DFT results

At the r2SCAN on HSE06 geometries level, the (N_B–B_N) defect complex in h-BN (P63/mmc, #194) (at the measured lattice, charge -1, spin 1/2, about C1 symmetry, nucleus: N with 2 B at 1.38 to 1.45 Å and 1 N at 1.42 Å, part of the defect, 2.61 Å from the atom with the most spin) (remark: this charge is never the stable one; in a test radical the isotropic part was over 25% off the all-electron value) shows an isotropic ¹⁴N hyperfine coupling a of 1.90 MHz and an axial ¹⁴N hyperfine coupling b (A∥ = a + 2b) of 2.16 MHz.
According to r2SCAN on HSE06 geometries, the (Va_Al–Sc_Al) defect complex in w-AlN (charge -2, spin 1/2, about C1 symmetry, nucleus: N with 4 Al at 1.89 to 1.90 Å, 2.89 Å from the atom with the most spin) (remark: in a test radical the isotropic part was over 25% off the all-electron value) has an isotropic ¹⁴N hyperfine coupling a of 4.89 MHz and an axial ¹⁴N hyperfine coupling b (A∥ = a + 2b) of 2.17 MHz.